HSE06 on r2SCAN geometries predicts that an O atom (bonded to 2 In, 1 Ga and 1 Zn at 1.88 to 2.39 Å) in amorphous 3:1:2 indium-gallium-zinc oxide (quenched structure 5, no defects) (remark: such values missed their lab check; a learned potential made the glass) has a NQCC C_Q for ¹⁷O of 3.73 MHz.

LAK + Boltzmann transport with a constant mean free path predicts that Pd₃In [Pm-3m, No. 221] (r2SCAN-optimized geometry) (remark: the same calculation in r2SCAN missed its lab check; the mean Hall coefficient's sign depends on the scattering that is assumed) has an ordinary low-field Hall coefficient RH at 295 K (negative for electrons) of 0.427 ×10⁻¹⁰ m³/C.

transition-state theory on ωB97M-V//r2SCAN+rVV10 predicts that the reaction O-H* + Hf(NMe2)4 → O-Hf(NMe2)3* + HNMe2 (Hf(NMe2)4 = tetrakis(dimethylamido)hafnium) at a full inhibitor layer of butylphosphonic acid (bound by BuPO3H2 + OH* → PC4H10O3* + H2O; 5.4 per nm²), less one molecule per cell, on amorphous Al₂O₃ with 7.2×10¹⁴ OH/cm² (cell footprint 1.11 nm², gas pressure set to 10 Pa) (remark: not checked against measurements; from a constrained structure, not a true saddle; one patch of a glass that a learned potential made; the final products' energy is unknown; the reference layer relaxed to a lower form; the slab has a lower form; with estimated vibrations) has a base-10 logarithm of the per-site net rate in s⁻¹ at 150 °C, assuming no competing reactions of -57.7, a base-10 logarithm of the per-site net rate in s⁻¹ at 250 °C, assuming no competing reactions of -47.7 and a base-10 logarithm of the per-site net rate in s⁻¹ at 350 °C, assuming no competing reactions of -40.9.

ωB97M-V//r2SCAN+rVV10 gives a full inhibitor layer of butylphosphonic acid (bound by BuPO3H2 + OH* → PC4H10O3* + H2O) on monoclinic ZrO₂(-111), hydroxylated (4.5 bridging OH per nm²) (1.33 nm² supercell, coverage of 4.5 molecules/nm²) (remark: r2SCAN+rVV10 missed its lab check on layers' densities and losses) a mean ΔE_rxn per molecule of -1.90 eV and a reaction energy for reinstating the most weakly bound molecule in the layer of -1.89 eV.

B2GP-PLYP-D3(BJ)//ωB97X-D3(BJ) gives the gas-phase dissociative electron attachment e⁻ + GeCl2(NMe2) → GeCl(NMe2)⁻ + Cl (remark: not checked against measurements) an Eth (thermochemical, 0 K) of 1.45 eV.

r2SCAN+rVV10 gives the reaction [C2H5O]* + MoCl5 → Cl* + [C2H5O]MoCl4 at a full inhibitor layer of ethanol (bound by EtOH + OH* → C2H5O* + H2O; 3.4 per nm²), less one molecule per cell, on amorphous MoO₃ slab with a surface OH density of 4.1 per nm², modeling the native oxide on molybdenum (1.46 nm² of surface per supercell) (remark: one patch of a glass that a learned potential made) a reacting Mo-O distance at the transition state (shorter of two) of 2.06 angstrom, a longer forming-or-breaking Mo-O distance at the TS of 2.09 angstrom, a reacting Cl-Mo distance at the transition state (shorter of two) of 2.36 angstrom and a longer forming-or-breaking Cl-Mo distance at the TS of 3.13 angstrom.

r2SCAN-D4//ωB97X-D3(BJ) gives the gas-phase reaction HfI4 + Si(OSiH3)3 → HfI3 + SiI(OSiH3)3 (second reactant: a molecular model of an E′ centre, which is a threefold Si with an unpaired electron; surface modeled: silica) (remark: not checked against measurements; strong spin-orbit coupling is left out) a heat of reaction ΔH at 298 K of 16.2 kJ/mol.

r2SCAN with HSE06 band edges gives C replacing Al (C_Al) in YAG (Y₃Al₅O₁₂) (Wyckoff position 24d, 4 O neighbors, mean distance 1.77 Å, chemical potentials referenced to the elemental phases (Δμi = 0)) (remark: not checked against measurements) a formation energy with the Fermi level at midgap of 6.46 eV and a lowest-formation-energy charge state at midgap of 1 e.

r2SCAN meta-GGA gives the fcc Cu(111) / L10 TiAl(101) junction (listed from the bottom up, matched at 18:7 surface cells, strained by up to 1%, each crystal's close-packed rows turned from the last one's by 19°) (remark: an idealized interface) an interface interlayer spacing, Cu below, TiAl above of 2.23 angstrom, a minimum Cu–Al distance across the lower Cu/upper TiAl interface of 2.38 angstrom and a minimum Cu–Ti distance across the lower Cu/upper TiAl interface of 2.45 angstrom.

HSE06 hybrid DFT predicts that Dy-doped wurtzite GaN with Dy on 16.7% of cation sites (fully relaxed, single Ga₄₀Dy₈N₄₈ SQS) (remark: not checked against measurements) has a c-axis longitudinal speed of sound under open-circuit conditions of 6.73 km/s.

a collision-limit estimate on ωB97M(2)//PBE0-D3(BJ) gives the gas-phase reaction [AlCl2(NH2)]2 → 2 AlCl2(NH2) (remark: not checked against measurements) a maximum possible log10 k∞ at 200 °C, k∞ in s⁻¹ of -10.0, a maximum possible log10 k∞ at 300 °C, k∞ in s⁻¹ of -4.6 and a maximum possible log10 k∞ at 400 °C, k∞ in s⁻¹ of -0.8.

transition-state theory on r2SCAN+rVV10 gives the reaction Hf(NMe2)4 → Hf(NMe2)3* + NMe2* (dissociative adsorption) on adsorbate-free anatase TiO₂(101) (slab model with a 1.16 nm² lateral cell) (remark: this method missed its lab check on barriers; a higher saddle may lie on the way; a lower path may exist; crowded by its periodic images) a log k (base 10, s⁻¹) referenced to the adsorbed state, T = 100 °C of 2.8, a log k (base 10, s⁻¹) referenced to the adsorbed state, T = 200 °C of 4.9, a log k (base 10, s⁻¹) referenced to the adsorbed state, T = 300 °C of 6.3 and a log k (base 10, s⁻¹) referenced to the adsorbed state, T = 400 °C of 7.3.

r2SCAN with HSE06 band edges gives Ni replacing Hf (Ni_Hf) in monoclinic HfO₂ [P2₁/c, No. 14] (optimal growth conditions for doping, Ni at -1.31 eV and Hf at -9.21 eV on a chemical-potential scale where the pure elements are 0) (remark: not checked against measurements) an E_f(q = +2, EF = E_VBM) of 1.51 eV, an E_f(q = +1, EF = E_VBM) of 2.60 eV, an E_f(q = 0, EF = E_VBM) of 2.94 eV, an E_f(q = -1, EF = E_VBM) of 4.36 eV, an E_f(q = -2, EF = E_VBM) of 6.19 eV and an E_f(q = -3, EF = E_VBM) of 11.26 eV.

r2SCAN meta-GGA gives layered hexagonal Al₀.₆₇Sc₀.₃₃N alloyed with Y (8.33% of the cation sublattice), flat layers imposed (epitaxially strained to the (0001) plane of the wurtzite phase at +1% biaxial strain, single Al₂₈Sc₁₆Y₄N₄₈ SQS) (remark: not checked against measurements) a ΔE relative to the wurtzite film of 177.4 meV per formula unit.

DD-PBE0 on HSE06 geometries predicts that an Al–Ni defect pair (Al_Si–Niᵢ) in Si (charge 0, spin 1/2, about Cs symmetry, nucleus: Si with 4 Si at 2.34 to 2.36 Å, 4.48 Å from the atom with the most spin, mean of 2 alike) has an integrated spin magnetization in the atom's Voronoi volume of 0.021 electrons.

ωB97M-V//ωB97X-D3(BJ) gives the gas-phase ion-pair formation e⁻ + HfH3 → HfH2⁺ + H⁻ + e⁻ (remark: not checked against measurements) an Eth (thermochemical, 0 K) of 9.45 eV.

r2SCAN with half a core hole predicts that an O atom (neighbours In at 2.08 Å (which has 5 O), In at 2.14 Å (6 O), In at 2.18 Å (6 O), In at 2.41 Å (6 O)) in amorphous In₂O₃ (defect-free, melt-quenched sample 1, broadened by 1 eV, energy scale aligned to the experimental peak of ZnO) (remark: such values missed their lab check; a learned potential made the glass) has a rising-edge energy at 0.25 Mb in the O K-edge absorption spectrum of 531.80 eV, a center of gravity of the O K-edge absorption from 528 to 548 eV of 537.79 eV, a photon energy of the 1st of 2 absorption maxima at the oxygen K edge of 534.3 eV and an O K-edge XAS peak position (peak 2 of 2) of 539.0 eV.

r2SCAN+rVV10 gives a C atom (in C2H3O; bonded to 3 H and C) of reacted acetic acid (split into C2H3O (on Ta) and OH (on Ta)) on TaN(100) (cubic, clean, distorted) (surface coverage 0.65 nm⁻²) (remark: the thin slab distorts; the surface is metastable, as it has a lower form; other products may be lower) a smallest bonded C–H distance of 1.09 angstrom, a distance from C to its farthest bonded H neighbor of 1.10 angstrom, a bond distance R(C–C) of 1.49 angstrom and a z coordinate relative to the highest non-hydrogen atom of the slab without adsorbate of 2.8 angstrom.

PW6B95-D3(BJ)//ωB97X-D3(BJ) gives the reactant complex for gas-phase oxidative addition of HCl to RhCl₃ to give RhHCl₄ (in the singlet electronic state) (remark: not checked against measurements; a ground state's spin is unsure) a ΔH_298 with respect to the isolated reactants of -44.7 kJ/mol.

RPBE//r2SCAN+rVV10 predicts that the reaction SiHCl* → Si* + HCl(g) (elimination from an adsorbed fragment; the group's Cl leaves with one of its own H atoms) bridging neighbouring atoms of two dimers in one row (Ge and Ge) on otherwise H-passivated Si(001)-2×1 surface with Ge as the topmost atomic layer (slab model with a 2.36 nm² lateral cell) (remark: not checked against measurements) has a reaction energy including product desorption of 1.55 eV, a reaction energy with products still adsorbed of 1.56 eV and an E_des (product) of -0.01 eV.

PBE0-D3(BJ)//ωB97X-D3(BJ) predicts that the gas-phase dissociative electron attachment e⁻ + Zr(NH2)(NMe2)2 → Zr(NH2)(NMe2)⁻ + NMe2 (remark: not checked against measurements) has an Eth (thermochemical, 0 K) of 3.49 eV.

DFT (PBEsol) predicts that rutile TiO₂ with 1 Ti replaced by Be and 2 interstitial hydrogen in a supercell of 8 formula units (lowest-energy configuration found, relaxed to zero stress, space group P1, ideal rutile axes with a ≤ b, single domain at 0 K and constant strain) (remark: the same calculation in r2SCAN+rVV10 missed its lab check; the rutile cell is partly reconstructed; the cell is polar, so this may be a frozen ferroelectric's response; undoped rutile TiO2 comes out much too soft) has a lowest principal static k-value of 47.5, an intermediate principal static dielectric constant of 52.7 and a highest principal value of the static permittivity tensor of 77.3.

RPBE + defect scattering theory gives Zn replacing Ru (Zn_Ru) in RuAl [Pm-3m, No. 221] (remark: not checked against measurements) a residual resistivity increase per at.% of defects, dilute limit of 5.19 μΩ cm per at.%.

r2SCAN meta-GGA gives an In atom (bonded to 5 O; to 6 O without the defect; 3.16 Å from the defect) at interstitial H (charge +1; as a hydroxyl; nearest metals Ga at 2.4 Å, Zn at 2.5 Å, In at 2.9 Å, Zn at 2.9 Å and Zn at 3.0 Å) in low-density a-InGaZnO₄ model with ρ = 5.24 g·cm⁻³ (remark: not checked against measurements; a learned potential made the glass; includes a lasting rearrangement of the glass; without the cell's charged background, about 0.2 eV higher per unit of positive charge; with the core hole its sign may differ) an initial-state In 1s binding energy relative to the average for indium in the defect-free film of 0.12 eV and a change in the atom's initial-state In 1s binding energy on introducing the defect of -0.02 eV.